## Cd5ZnS5Te (space group Cm), In substituting for Cd (site 2 of 5), 10% In
HSE06 results
theoretical widest gap near the Fermi level: 1.086 eV
theoretical gap between filled and empty levels: 0.000 eV